Computed values

interstitial C at the asymmetric Σ51 (1 -4 0)/(-10 -2 7) GB (48.9°) in bcc Mo (site ranked 1 of 123 from the most stable by a learned potential, 0.81 solute atoms per nm²) was studied in r2SCAN + Landauer transport (remark: this method missed its lab check on pure metals' clean boundaries), where its specific resistance added to the clean boundary's equals -0.026 fΩ m², its specific resistance equals 0.993 fΩ m², its mean electron reflection probability (incident from the (1 -4 0) grain) equals 55.7 %, its mean electron reflection probability (incident from the (-10 -2 7) grain) equals 53.5 % and its Landauer conductance per area equals 0.5503 ×10¹⁵ S/m². Ti at the (11-23)[1-100] symmetric tilt grain boundary in hcp Ru (substituting for Ru, 3.63 solute atoms per nm²) was studied in r2SCAN + Landauer transport (remark: this method missed its lab check on pure metals' clean boundaries; may not be converged), where its specific resistance added to the clean boundary's equals 0.002 fΩ m², its specific resistance equals 0.652 fΩ m², its mean electron reflection probability equals 53.1 % and its Landauer conductance per area equals 0.8152 ×10¹⁵ S/m². N at the Σ11 STGB (boundary plane (113), tilt axis [1-10]) in fcc Cu (interstitial, 3.14 solute atoms per nm²) was studied in PBEsol + Landauer transport (remark: the same calculation in r2SCAN missed its lab check on pure metals' clean boundaries; may not be converged), where its specific resistance added to the clean boundary's equals 0.385 fΩ m², its specific resistance equals 0.450 fΩ m², its mean electron reflection probability equals 33.8 % and its Landauer conductance per area equals 0.7515 ×10¹⁵ S/m².